DFT results

Ba2Ga7Sn (P4mm) by r2SCAN+rVV10 => surface energy of the lowest termination of the easiest face 0.49 J/m², work function of the lowest termination of the easiest face 3.75 eV